r2SCAN+rVV10 run on SiH3(NMe2) adsorbed on hydroxylated MgO(111), with 13.1 bridging OH per nm², coverage 1.09 per nm², intact finished: Q_Bader(adsorbate), net = 0.02 e, VL shift upon adsorption = -0.05 eV